iridium platinum nickel silicide (Ir2PtNiSi4) (Pm), Ga substituting for Si (Ga_{Si}) (site 4 of 4), dopant: Ga, 25% by DFT-r2SCAN => average DOS within approximately ±0.4 eV of the Fermi level 0.277 states/eV per atom
rock-salt HfN (Fm-3m), S substituting for N, 1 in 16 by DFT-PBE => average DOS within approximately ±0.4 eV of the Fermi level 0.306 states/eV per atom
Br2 Ca2 Cu1 O2, Te substituting for Br (Te_{Br}) in a sheet, on 1 of 8 sublattice sites by PW91 (remark: doubtful) => average DOS within approximately ±0.4 eV of the Fermi level 0.242 states/eV per atom
LiRuGa4 intermetallic (P4/mmm), Ag substituting for Li (Ag_{Li}), on 1 of 4 sublattice sites by DFT-PBE => average DOS within approximately ±0.4 eV of the Fermi level 0.375 states/eV per atom
NbSi5C6 (P3m1), neutral C vacancy (site 2 of 6), 48-atom cell by GFN1-xTB (tight binding) => average DOS within approximately ±0.4 eV of the Fermi level 0.337 states/eV per atom
sodium platinum boride (NaPt3B) (P6/mmm), neutral vacant Na site (Va_{Na}) (20-fold site), cell size N_atoms = 30 by DFT-PBE => average DOS within approximately ±0.4 eV of the Fermi level 0.308 states/eV per atom
Nb1 S2 Se2 W1 (Pm), P substituting for S (P_{S}) (site 1 of 4), dopant: P, 25% by GFN1-xTB (tight binding) (remark: doubtful: the cells may differ in a second way, such as a distortion that only some of them made, so their differences needn't come from the stated change) => average DOS within approximately ±0.4 eV of the Fermi level 0.676 states/eV per atom
ordered Si2.5Ge0.5C2 (Cm) by DFT (LDA) => average DOS within approximately ±0.4 eV of the Fermi level 0.099 states/eV per atom
MgCu2 (R-3m), Fe substituting for Cu (site 2 of 2), under -1.5% of biaxial strain in the (111) plane, 25% Fe by DFT-PBE => average DOS within approximately ±0.4 eV of the Fermi level 0.638 states/eV per atom, DOS spin polarization near E_F -46.72 %, total magnetization of the cell 2.377 Bohr magnetons, maximum spin magnetic moment on a single atom 2.574 Bohr magnetons
ordered Hf0.75Zr0.25N (Pmmm), C substituting for N (C_{N}) (site 1 of 3), dopant: C, 6.25% by DFT-r2SCAN => average DOS within approximately ±0.4 eV of the Fermi level 0.283 states/eV per atom
rhenium tungsten molybdenum telluride (Re2WMoTe8) (Pm) by DFT (LDA) => average DOS within approximately ±0.4 eV of the Fermi level 0.413 states/eV per atom
Al2 In2 N1 Sb3 (Cmm2) by DFT (LDA) (remark: doubtful) => average DOS within approximately ±0.4 eV of the Fermi level 0.242 states/eV per atom
Al3 As1 N2 (Imm2), neutral As on the N site (As_{N}), cell size N_atoms = 30 by PBE+D3(BJ) => average DOS within approximately ±0.4 eV of the Fermi level 0.131 states/eV per atom
Ti2SiGe (C2/m), neutral Ge vacancy, under +2.4% of biaxial strain in the (001) plane (on the ordered crystal's own axes), 36-atom cell by WC => average DOS within approximately ±0.4 eV of the Fermi level 0.694 states/eV per atom
titanium niobium boride (TiNbB4) (P-3m1) by DFT-r2SCAN => average DOS within approximately ±0.4 eV of the Fermi level 0.248 states/eV per atom
HfWO5 (Pm), F substituting for O (site 5 of 5), 1 in 20 by DFT-r2SCAN => average DOS within approximately ±0.4 eV of the Fermi level 0.055 states/eV per atom
ordered Mo3Ga0.5Al0.5 (Pm-3), Zn substituting for Ga (Zn_{Ga}), on 1 of 4 sublattice sites by DFT-PBE => average DOS within approximately ±0.4 eV of the Fermi level 0.429 states/eV per atom
LuAu2In (Fm-3m), Al substituting for In, 25% Al by rSCAN => average DOS within approximately ±0.4 eV of the Fermi level 0.346 states/eV per atom
YGa2 (P6/mmm), neutral Ga vacancy, 24-atom cell by DFT-r2SCAN => average DOS within approximately ±0.4 eV of the Fermi level 0.454 states/eV per atom
CuSe2 (Pnnm), neutral Se-on-Cu antisite, 24-atom cell by DFT-PBEsol => average DOS within approximately ±0.4 eV of the Fermi level 0.415 states/eV per atom
ordered Ga0.5Al0.5Ni (Fm-3m), neutral Al on the Ni site (Al_{Ni}), cell size N_atoms = 32 by TPSS => average DOS within approximately ±0.4 eV of the Fermi level 0.388 states/eV per atom
barium sodium phosphide (BaNaP6) (Cm), Hf substituting for Na (Hf_{Na}), on 1 of 4 sublattice sites by DFT-r2SCAN => average DOS within approximately ±0.4 eV of the Fermi level 0.135 states/eV per atom
hafnium zirconium titanium nitride (HfZrTi4N6) (C2/m) by DFT (LDA) => average DOS within approximately ±0.4 eV of the Fermi level 0.386 states/eV per atom
CuS2 (Pa-3) by DFT-PBE => average DOS within approximately ±0.4 eV of the Fermi level 0.487 states/eV per atom
chromium tungsten molybdenum nitride (Cr2WMoN4) (P3m1), Ti substituting for Mo (Ti_{Mo}), on 1 of 4 sublattice sites by rev-vdW-DF2 => average DOS within approximately ±0.4 eV of the Fermi level 0.571 states/eV per atom
titanium nickel silicide (Ti3NiSi4) (Pmc21), Ta substituting for Ti (Ta_{Ti}) (site 3 of 3), dopant: Ta, 16.7% by DFT-r2SCAN => average DOS within approximately ±0.4 eV of the Fermi level 0.493 states/eV per atom
ordered NbSe1.5Te0.5 (P3m1), Sb substituting for Se (Sb_{Se}) (site 1 of 3), 16.7% Sb-doped, under +1% (0001) epitaxial strain by PBE+D3(BJ) => average DOS within approximately ±0.4 eV of the Fermi level 0.779 states/eV per atom
zirconium tin selenide (ZrSnSe4) (P2/m) by DFT (LDA) => average DOS within approximately ±0.4 eV of the Fermi level 0.273 states/eV per atom
tantalum molybdenum sulfide (TaMoS4) (Pmmn), Se substituting for S (Se_{S}) (next to 1 Mo and 2 Ta), on 1 of 16 sublattice sites by r2SCAN+D3(BJ) => average DOS within approximately ±0.4 eV of the Fermi level 0.377 states/eV per atom
fluorite-type PtAl2 (Fm-3m), neutral Pt interstitial, 48-atom cell by DFT-PBEsol => average DOS within approximately ±0.4 eV of the Fermi level 0.352 states/eV per atom
BaPd2As2 (P4/mmm) by WC => average DOS within approximately ±0.4 eV of the Fermi level 0.540 states/eV per atom
LaIrSi3 (I4mm), neutral Ir vacancy, 25-atom cell by r2SCAN+SOC => average DOS within approximately ±0.4 eV of the Fermi level 0.319 states/eV per atom